evGW0 run on MoLi2S4 (No. 121) finished: calculated band gap = 3.12 eV
HSE06 hybrid DFT run on Mo2NbRbTe3 (No. 11) finished: calculated least direct gap = 0.43 eV
r2SCAN meta-GGA run on Co2CsF7 (No. 55) finished: volume = 15.1 Å³/atom
HSE06 hybrid DFT run on ZrSe2S (No. 11) finished: volume = 24.3 Å³/atom
r2SCAN meta-GGA run on BaNa2SiO4 (No. 121) finished: net moment = 0.00 μB/atom
r2SCAN meta-GGA run on AlCu5 (No. 189) finished: shear modulus = 57 GPa, Young's modulus = 151 GPa
r2SCAN+rVV10 run on CsYS2 (P63/mmc) finished: volume = 28.6 Å³/atom
r2SCAN+rVV10 run on La2NS (P63/mmc) finished: volume = 21.8 Å³/atom
r2SCAN meta-GGA run on NaCrH4 (P-421m) finished: density = 2.18 g/cm³, cohesive energy = 2.40 eV/atom
HSE06 hybrid DFT run on LiSbS2 (Pna21) finished: calculated least direct gap = 1.00 eV
r2SCAN meta-GGA run on OsAl2 (P6222) finished: density = 9.76 g/cm³, cohesive energy = 5.71 eV/atom
DD-RSH-CAM with spin-orbit coupling run on chalcopyrite In0.5Ga0.5P (No. 122) finished: calculated excess of the least direct gap over the band gap by DD-RSH-CAM = 0.00 eV
r2SCAN meta-GGA run on Al2ZnSiP4 (No. 82) finished: volume = 19.7 Å³/atom
r2SCAN+rVV10 run on CdVO3Cl (C2/m) finished: bulk modulus = 85 GPa
r2SCAN meta-GGA run on Co2LaNaO6 (No. 23) finished: volume = 10.6 Å³/atom
r2SCAN meta-GGA run on LiAc2TaO6 (R-3) finished: net moment = 0.00 μB/atom